{"compound": "BaPd(SeO3)2", "space_group": "C2/c", "system": "at 300 K", "method": "r²SCAN", "median speed (heat carriers along the worst direction) [km/s]": 1.0, "median lifetime (heat carriers along the worst direction) [ps]": 5.9}
{"compound": "MoO3", "space_group": "Pna21, #33", "system": "temperature: 300 K", "method": "r²SCAN", "median speed (heat carriers along the worst direction) [km/s]": 1.9, "median lifetime (heat carriers along the worst direction) [ps]": 2.7}
{"compound": "ordered Hf0.5Zr0.5S3", "space_group": "Pm, #6", "system": "temperature: 600 K", "method": "r²SCAN+rVV10", "median speed (heat carriers along the worst direction) [km/s]": 1.6, "median lifetime (heat carriers along the worst direction) [ps]": 41}
{"compound": "Zr2Br3Cl3", "space_group": "P-62m", "system": "at 300 K", "method": "r²SCAN+rVV10", "median speed (heat carriers along the best direction) [km/s]": 3.3, "median lifetime (heat carriers along the best direction) [ps]": 3.8}
{"compound": "stibivanite-2O (VSb2O5)", "system": "temperature: 600 K", "method": "r²SCAN+U", "median speed (heat carriers along the worst direction) [km/s]": 1.1, "median lifetime (heat carriers along the worst direction) [ps]": 3.1}
{"compound": "MnGaIrO6", "space_group": "C2/c, #15", "system": "temperature: 600 K", "method": "r²SCAN+U", "median speed (heat carriers along the best direction) [km/s]": 2.6, "median lifetime (heat carriers along the best direction) [ps]": 7.3}
{"compound": "Tm2SiO5", "space_group": "P21/c", "system": "at 300 K", "method": "r²SCAN", "median speed (heat carriers along the best direction) [km/s]": 2.6, "median lifetime (heat carriers along the best direction) [ps]": 11}
{"compound": "NdYb3S6", "space_group": "P21/m, #11", "system": "temperature: 300 K", "method": "r²SCAN+rVV10", "median speed (heat carriers along the worst direction) [km/s]": 1.4, "median lifetime (heat carriers along the worst direction) [ps]": 24}
{"compound": "InAlS3", "space_group": "Cmc21, #36", "system": "temperature: 600 K", "method": "r²SCAN+rVV10", "median speed (heat carriers along the worst direction) [km/s]": 1.7, "median lifetime (heat carriers along the worst direction) [ps]": 38}
{"compound": "CuSe2Br", "space_group": "P21/c, #14", "system": "temperature: 300 K", "method": "r²SCAN+rVV10", "median speed (heat carriers along the best direction) [km/s]": 1.3, "median lifetime (heat carriers along the best direction) [ps]": 13}
{"compound": "CrI3", "space_group": "C2/m, #12", "system": "temperature: 300 K", "method": "r²SCAN+U+rVV10", "median speed (heat carriers along the worst direction) [km/s]": 1.0, "median lifetime (heat carriers along the worst direction) [ps]": 28}
{"compound": "CaGeWO6", "space_group": "P-31c, #163", "system": "temperature: 300 K", "method": "r²SCAN", "median speed (heat carriers along the worst direction) [km/s]": 2.3, "median lifetime (heat carriers along the worst direction) [ps]": 12}
{"compound": "CoS", "space_group": "C2/m, #12", "system": "temperature: 300 K", "method": "r²SCAN+rVV10", "median speed (heat carriers along the worst direction) [km/s]": 1.8, "median lifetime (heat carriers along the worst direction) [ps]": 31}
{"compound": "TeO3", "space_group": "C2/m, #12", "system": "temperature: 300 K", "method": "r²SCAN+rVV10", "median speed (heat carriers along the worst direction) [km/s]": 1.3, "median lifetime (heat carriers along the worst direction) [ps]": 40}
{"compound": "KCrSnS4", "space_group": "Pm", "system": "at 600 K", "method": "r²SCAN", "median speed (heat carriers along the best direction) [km/s]": 2.4, "median lifetime (heat carriers along the best direction) [ps]": 2.5}
{"compound": "NiPS3", "space_group": "R-3", "system": "at 300 K", "method": "r²SCAN+rVV10", "median speed (heat carriers along the best direction) [km/s]": 3.2, "median lifetime (heat carriers along the best direction) [ps]": 11}
{"compound": "Cs3Mg2Cl7", "space_group": "I4/mmm", "system": "at 300 K", "method": "r²SCAN+rVV10", "median speed (heat carriers along the worst direction) [km/s]": 1.1, "median lifetime (heat carriers along the worst direction) [ps]": 19}
{"compound": "SrMnSeO6", "space_group": "P312", "system": "at 300 K", "method": "r²SCAN+U", "median speed (heat carriers along the worst direction) [km/s]": 2.2, "median lifetime (heat carriers along the worst direction) [ps]": 14}
{"compound": "CuNbO3F", "space_group": "P-1, #2", "system": "temperature: 300 K", "method": "r²SCAN", "median speed (heat carriers along the worst direction) [km/s]": 1.5, "median lifetime (heat carriers along the worst direction) [ps]": 7.9}
{"compound": "BaMgAsF", "space_group": "P4/nmm, #129", "system": "temperature: 300 K", "method": "r²SCAN", "median speed (heat carriers along the best direction) [km/s]": 1.5, "median lifetime (heat carriers along the best direction) [ps]": 8.9}
{"compound": "Ba2SnBiAs", "space_group": "P21/m, #11", "system": "temperature: 300 K", "method": "r²SCAN+rVV10", "median speed (heat carriers along the best direction) [km/s]": 1.0, "median lifetime (heat carriers along the best direction) [ps]": 4.2}
{"compound": "KLaPdO3", "space_group": "C2/m, #12", "system": "temperature: 300 K", "method": "r²SCAN", "median speed (heat carriers along the best direction) [km/s]": 2.5, "median lifetime (heat carriers along the best direction) [ps]": 7.5}
{"compound": "Sm(OH)2Cl", "space_group": "Pnma, #62", "system": "temperature: 300 K", "method": "r²SCAN", "median speed (heat carriers along the worst direction) [km/s]": 1.8, "median lifetime (heat carriers along the worst direction) [ps]": 22}
{"compound": "YbBi2O4I", "space_group": "P4/mmm, #123", "system": "temperature: 300 K", "method": "r²SCAN", "median speed (heat carriers along the worst direction) [km/s]": 1.4, "median lifetime (heat carriers along the worst direction) [ps]": 43}